triclinic MoNaO₂ (P-1) / PBEsol / density of states within about 0.4 eV of the Fermi level: 0.017 states/eV per atom
tetragonal Al₃NiPt₄Y₂ (P-4m2) / r2SCAN+SOC / density of states within about 0.4 eV of the Fermi level: 0.543 states/eV per atom
LiSrCuF6 (P312), O substituting for F, 1 in 18 / DD-RSH-CAM / calculated gap between filled and empty levels: 7.455 eV / net spin moment of the cell: 7 μB / largest spin moment on one atom: 1.620 μB
rhombohedral GaS (R-3m), Ta replacing Ga (Ta_Ga), 1 out of 14 / HSE06+D3(BJ) (remark: doubtful: it includes the strain energy of another functional's geometry) / substitution energy: 2.51 eV
monoclinic Mo₃TiSTe₇ (Pm), neutral Mo-on-Te antisite (Mo_Te) (site 4 of 7), 24-atom simulation cell / r2SCAN+rVV10 / mean outward shift of the defect site's first shell of neighbours: -0.151 Å / largest shift of a host atom: 0.161 Å
Sr2Ca2Mg (I4/mmm), (110) surface, 5.9 Å film / HSE06 / density of states within about 0.2 eV of the Fermi level: 0.872 states/eV per atom
orthorhombic Cu₃NiPt (Imm2), (010) slab, thickness t = 7.0 Å / PBEsol / density of states within about 0.2 eV of the Fermi level: 0.968 states/eV per atom
Ti3Nb3Ta2C6 (Pm) / HSEsol / volume: 11.7 Å³/atom
LaPd5Ag2 (I4/mmm), (100) surface, 6.2 Å film / PBEsol / work function: 4.14 eV
orthorhombic In₂MoSbO₈ (Cmmm), neutral O vacancy (V_O) (next to 1 Mo), 24-atom simulation cell, with respect to the elemental phases / optPBE-vdW (remark: not the ground state; doubtful: it includes the strain energy of another functional's geometry) / formation energy: 3.99 eV
hexagonal Nb₄TaHfN₆ (P-6m2) / PET-OMat-S (machine-learned potential) / bulk modulus: 317 GPa
hexagonal Nb₂YB₆ (P6/mmm), (10-10) slab, thickness t = 4.7 Å / HISS / density of states within about 0.2 eV of the Fermi level: 0.365 states/eV per atom
InP, film with its surfaces parallel to the (100) planes, about 14 Å thick, with antimony in place of the outermost phosphorus / vdW-DF3-opt2 / ionization energy: 4.30 eV
tetragonal PbTe₃ (P4/nmm), Cl replacing Te (Cl_Te) (next to 6 Te), 1 out of 24 / HSE06 / density of states within about 0.4 eV of the Fermi level: 0.372 states/eV per atom
TiMoAlC (P63mc) / PBEsol / formation energy: -0.57 eV/atom
Ir2Ni8Zn (C2/m), (001) surface, 10.9 Å film / BEEF-vdW / work function: 4.96 eV
monoclinic CuFrAs (C2/m), (110) slab, thickness t = 11.9 Å / TM (remark: doubtful: it includes the strain energy of another functional's geometry) / surface energy: 0.67 J/m2
monoclinic Cu₆Ni (C2/m), (001) slab, thickness t = 7.5 Å / MACE-MPA-0 (machine-learned potential) / surface energy: 1.51 J/m2
RhPt3 (R-3m), (11-20) surface, 8.2 Å film / r2SCAN / surface energy: 2.22 J/m2
Ta8BiS15 (R3m) / rVV10 / density of states within about 0.4 eV of the Fermi level: 0.507 states/eV per atom
InAl2N3 (Imm2), neutral N vacancy (next to 2 Al), 54-atom cell, from the pure elements / LDA (remark: doubtful: it includes the strain energy of another functional's geometry) / formation energy: 3.69 eV
Cs2NiPo2 (Immm), (100) surface, 7.9 Å film / r2SCAN+rVV10 (remark: doubtful) / work function: 2.00 eV
monoclinic Ba₄PoI₄ (C2/m), S replacing I (S_I) (5-fold site), 1 out of 12 / r2SCAN / density of states within about 0.4 eV of the Fermi level: 0.440 states/eV per atom
tetragonal RhNb₈ (I4/mmm), (110) slab, thickness t = 6.8 Å / PBEsol / surface energy: 2.70 J/m2
Sr2Cu (I4/mcm), Mn substituting for Cu, 1 in 8 / HSE06 / substitution energy: 0.52 eV
rhombohedral Ni₉W₄ (R-3m), (10-11) slab, thickness t = 7.9 Å / r2SCAN / mean distance to the nearest neighbour: 2.390 Å / distance between the film's outermost nuclei: 7.295 Å / shortest distance between two atoms: 2.272 Å
monoclinic TiHf₃S₆Se₂ (Cm) / rev-vdW-DF2 / volume: 22.2 Å³/atom
tetragonal RuTa₄ (I4/m), (100) slab, thickness t = 7.2 Å / r2SCAN / mean distance to the nearest neighbour: 2.668 Å / distance between the film's outermost nuclei: 6.298 Å / shortest distance between two atoms: 2.625 Å
tetragonal CoW₄Ta₅ (P4/mmm) / r2SCAN / calculated band gap: 0.00 eV
monoclinic MoTa₅ (C2/m), (100) slab, thickness t = 9.8 Å / r2SCAN / surface energy: 2.79 J/m2
orthorhombic Al₅AuPtLa (Imm2), (010) slab, thickness t = 10.9 Å / vdW-DF-cx / surface energy: 1.56 J/m2
cubic RuMnCrSb (F-43m), (110) slab, thickness t = 8.6 Å / r2SCAN (remark: doubtful: it includes the strain energy of another functional's geometry) / surface energy: 0.86 J/m2